Calculated properties

compound  symmetry  case  experimental value  functional  remark  net magnetic moment [μB per atom]
Mn-Au compound MnAu$_{2}$  I4/mmm, #139  -  saturation moment per atom = 1.13 μB (tetragonal, in a saturating field, field-induced ferromagnetic state, fields up to 300 kOe, pulsed-field magnetization)  HSE06 hybrid DFT  -  1.46
barium manganese bismuth oxide BaMn$_{2}$Bi$_{2}$O  P4/mmm, #123  -  -  AM05  -  0.00
Ba$_{2}$V$_{2}$Se$_{2}$OF$_{2}$  I4/mmm, #139  ε_[100] = -1.5%, uniaxial  -  r2SCAN+D3(BJ)  not the ground state  0.67
strontium vanadium zinc fluoride SrVZnF$_{6}$  P312, #149  -  -  ωB97X  -  0.33
Ti-Fe-Pd compound TiFe$_{4}$Pd  F-43m, #216  lattice fixed to that of ZrFe$_{4}$Pd  -  r2SCAN meta-GGA  doubtful  1.57
VFe3Se4  P-43m  -  -  r2SCAN+SOC  doubtful  1.12
VTi3  Fm-3m  -  -  WC  doubtful  0.02
Nb-Co-Ni-Al compound NbCoNiAl  F-43m, #216  ε_[111] = +2%, uniaxial  -  HSE06 hybrid DFT  -  0.63
Co-Al compound Co$_{3}$Al  Fm-3m, #225  -  -  MVS  -  1.19
beryllium manganese telluride BeMn$_{3}$Te$_{4}$  Cm, #8  -  -  DFT-LDA  -  0.00
L21 Co$_{2}$FeAl  -  ε_[001] = -3.6%, uniaxial  unstrained Co2FeAl (Fm-3m): saturation moment per atom = 1.24 μB (bulk)  DFT-LDA  -  1.17
TaCo5  Cmmm  on the lattice of TaRh5  -  DFT (PBEsol)  -  1.03
dysprosium cobalt silicide DyCoSi$_{3}$  I4mm, #107  -  -  r2SCAN meta-GGA  -  0.95
manganese titanium fluoride MnTiF$_{6}$  Fm-3m, #225  ε_[111] = -1%, uniaxial  -  r2SCAN meta-GGA  -  0.62
Co-Pt-Ni compound CoPtNi$_{4}$  P2/m, #10  -  -  r2SCAN+rVV10  -  0.91
antiperovskite Mn3PtN  Pm-3m  on the lattice of Mn3CuN  -  BEEF-vdW  -  1.93